DFT results

At the r²SCAN level, orthorhombic SrHfO3 in Pnma shows an average partial charge on strontium by Bader partitioning of 1.62 e, an average partial charge on hafnium by Bader partitioning of 2.68 e and an average partial charge on oxygen by Bader partitioning of -1.43 e.